According to revTPSS, MgO₂ (magnesium oxide) (space group Fm3̄m) (remark: doubtful: it includes the strain energy of another functional's geometry) has an energy per atom referenced to the Pa3̄ structure of 693.5 meV per atom.

At the PBEsol+D3(BJ) level, Li₃SbS₄ (space group P4̄3m) shows a Poisson's ratio from the Hill-averaged bulk and shear moduli of 0.262, a polycrystalline longitudinal elastic wave velocity vl of 2.985 km/s, a transverse elastic wave velocity in the polycrystal of 1.696 km/s and a Debye temperature from elastic constants of 190.2 K.

According to PET-OMAD-S (machine-learned potential), an ultrathin sheet of WS₂ (tungsten sulfide) (-1.5% biaxial strain in its plane) (remark: without LO-TO splitting) has an ω_max(Γ) of 434 cm^-1.

At the PBE+U level, Ni₃Cu₂SnO₈ (nickel copper tin oxide) (space group P6₃mc) shows a magnetic moment of 0.14 μB per atom.

At the PET-MAD-S 1.6 (machine-learned potential) level, ordered Sn₀.₅Ge₀.₅Se₀.₁₂₅Te₀.₈₇₅ (space group Cm) (-1.5% biaxial strain in the (100) plane) shows a cell volume per atom of 30.3 A^3/atom.

According to MACE-MPA-0 (machine-learned potential), AuInSbCl (space group Pmn2₁) (remark: doubtful: it includes the strain energy of another functional's geometry) has an E_f of -0.24 eV/atom.

According to PBEsol, CdNiO2 (space group Pmmm) has a largest local magnetic moment (spin contribution) of 1.418 Bohr magnetons.

According to r²SCAN, ordered W₀.₇₅Mo₀.₂₅O₃ (space group Cm) (+1.2% uniaxial strain along [100]) has an a-axis lattice constant of 10.86 Å, a unit cell dimension b of 10.72 Å, a c of 3.874 Å, a crystallographic density Dx of 6.183 g/cm3, an average nearest-neighbor distance of 1.788 Å and a minimum first-shell distance around Mo of 1.734 Å.

At the SevenNet-l3i5+D3(BJ) (machine-learned potential) level, ordered In₀.₁₂₅Ga₀.₆₂₅Al₀.₂₅Se (space group P3m1) (+3% biaxial strain in the (0001) plane) shows a cell volume per atom of 26.3 A^3/atom.

At the PBE+U level, K₂NiO₂ (potassium nickel oxide) (space group I4/mmm) (-1% biaxial strain in the (001) plane) shows a magnetic moment of 0.40 μB per atom.

According to r²SCAN, Ru₂IrNiSi₈ (ruthenium iridium nickel silicide) (space group P2/m) (-0.5% biaxial strain in the (001) plane) has a maximum first-shell bond length around silicon of 2.987 Å and a lattice strain Δd/d0 of the (001) planes of 0.800 %.

At the PBE+U level, LiMn₂N₂F₂ (space group Cm) (+0.5% biaxial strain in the (001) plane) (remark: not the ground state) shows a largest local magnetic moment (spin contribution) of 4.092 Bohr magnetons.